Al3InPAs2Sb (Amm2) | DFT-r2SCAN | lattice constant a 3.780 Å | lattice constant b 10.80 Å | lattice constant c 7.898 Å